crystal, case, functional, remark, result
"thermally activated (plasma-free) ALD of CoSi2 on CoSi2(111) with Si termination, exposures in the order Co(CO)3(NO), SiCl4, H2", "doses: 10 Pa for 2 s then 100 Pa for 10 s then 100 Pa for 10 s, with 5 s purges", a mean-field microkinetic model on optB88-vdW//rev-vdW-DF2 (worse than guessing on published processes), "this model missed its lab check; the model has no sink for the precursor's carbon, so any that stays limits growth; saturation is unsure, as dense layers rebuild the surface; no growth of CoSi2, with solid SiO2 favoured; that may be false, as this functional puts deposition too far uphill", net Co gain per ALD cycle at a substrate temperature of 400 °C 0.11 atoms/nm²; net Si gain per ALD cycle at a substrate temperature of 400 °C 0.053 atoms/nm²
hafnium oxide, "O recoil, monoclinic baddeleyite lattice (a < b < c, β = 99°), recoil atom with 3-fold Hf coordination, simulation box of 192 atoms at 0 K, initial velocity roughly 3° from [010] and 40° from the vector to a bonded neighbor, along a line passing 1.2 Å from the O atom 2.5 Å in front", r2SCAN molecular dynamics, this method missed its lab check in oxides, TDE for any surviving defect 21.6 eV; displacement threshold energy Ed for creating a Frenkel pair of any atom 21.6 eV